Computed values

S on Sb's site in free-standing monolayer antimonene (buckled honeycomb) was studied in hybrid DFT (HSE06), where its stable charge state at midgap Fermi level equals 0.00 e, its largest stable q (signed) equals 1 e and its most negative stable charge state equals -1 e.

Within r²SCAN+rVV10, an adatom of Mn on free-standing monolayer 2H-WS2 is found to have a stable charge state at midgap Fermi level of 1 e.

Within hybrid DFT (HSE06), Al replacing one P atom in isolated phosphorene is found to have a stable charge state at midgap Fermi level of 0.00 e and a one and only stable charge state of 0.00 e.

Si adsorbed on free-standing single-layer InSe was studied in dielectric-dependent range-separated hybrid r²SCAN (remark: a further charge may be stable), where its stable charge state at midgap Fermi level equals 1 e, its largest stable q (signed) equals 2 e and its most negative stable charge state equals -1 e.

Within r²SCAN+rVV10, the Ti_W defect in freestanding single-layer 2H-WSe2 at −2% biaxial strain is found to have a stable charge state at midgap Fermi level of -1 e.

Zr_B in free-standing monolayer h-BN was studied in rev-vdW-DF2, where its stable charge state at midgap Fermi level equals 0.00 e.

Within r²SCAN+rVV10, Fe_Pd in a penta-PdSe2 single layer without substrate is found to have a stable charge state at midgap Fermi level of 0.00 e.